First-principles data

compound  space group  case  theory  remark  surface energy [J/m2]
Ba3Sr  Fm-3m  (110) facet, 13.7 Å thin film  PBE  doubtful: it includes the strain energy of another functional's geometry  0.3
Cu3Al  P2_1/m  (010) facet, 8.1 Å thin film  PET-OMAD-S (machine-learned potential)  -  1.7
InGaAlAs3  Imm2  (010) surface, 4.2 Å film  PBE  -  0.5
MoAl12  Im-3  (001) facet, 3.8 Å thin film  PET-OMAD-S (machine-learned potential)  -  1.4
CdHgSSe  R3m  (11-20) facet, 4.2 Å thin film  PET-OMat-S (machine-learned potential)  -  0.2
MnP-type tungsten phosphide  Pnma  (001) facet, 9.3 Å thin film  PBE  doubtful: it includes the strain energy of another functional's geometry  2.2
GeSiN2O  P2_1  (001) facet, 9.6 Å thin film  PBE  doubtful: it includes the strain energy of another functional's geometry  1.5
InGaAs2  P3m1  (11-20) facet, 8.4 Å thin film  PBE  -  0.4